First-principles data

LuLiRb₂Cl₆ (space group R3̄m), keeping the Cs₂LiLuCl₆ lattice by r²SCAN+rVV10 => electron band mass 0.49 mₑ
HgCd₂MgTe₄ (space group Cm) by GLLB-SC => electron band mass 0.10 mₑ
ZnNaBO₃ (space group C2/c) by GGA-PBEsol => electron band mass 0.45 mₑ
HfSi₃O₈ (space group P3m1), keeping the GeSi₃O₈ lattice by LDA => electron band mass 0.68 mₑ
In₃Sc₂YN₆ (space group C2/m) by PW91 (remark: doubtful) => electron band mass 0.21 mₑ
GeO2 (space group I-4m2) by LDA => electron band mass 0.66 mₑ
B₂HfO₅ (space group P2₁/c), sheared by +4.5% between the [001] and [010] axes by GGA-PBE => electron band mass 2.13 mₑ
In₂SrS₄ (space group Cccm) by GGA-PBE => electron band mass 0.27 mₑ